[r²SCAN] rhombohedral Y4MgIn2 (space group R-3m, rhombohedral): field gradient Vzz (Mg) = -0.19 ×10²¹ V/m², field gradient's asymmetry (Mg) = 0.00, quadrupole coupling size (Mg) = 0.919 MHz, highest NQR line (Mg) = 0.276 MHz, field gradient Vzz (In) = -0.14 ×10²¹ V/m², field gradient's asymmetry (In) = 0.00
[r2SCAN+rVV10] orthorhombic RaAsF (space group Cmcm, orthorhombic): field gradient Vzz (F) = 0.23 ×10²¹ V/m², field gradient's asymmetry (F) = 1
[r2SCAN+rVV10] CsLiY2Te4 (space group Cmcm): field gradient Vzz (Cs) = -2.52 ×10²¹ V/m², field gradient's asymmetry (Cs) = 0.62, quadrupole coupling size (Cs) = 0.209 MHz, highest NQR line (Cs) = 0.043 MHz, field gradient Vzz (Li) = -0.054 ×10²¹ V/m², field gradient's asymmetry (Li) = 0.56
[r²SCAN] tetragonal Ni7InP2 (space group I4/mmm, tetragonal): field gradient Vzz (In) = -1.18 ×10²¹ V/m², field gradient's asymmetry (In) = 0.00, quadrupole coupling size (In) = 22.0 MHz, highest NQR line (In) = 3.67 MHz, field gradient Vzz (P) = 0.79 ×10²¹ V/m², field gradient's asymmetry (P) = 0.00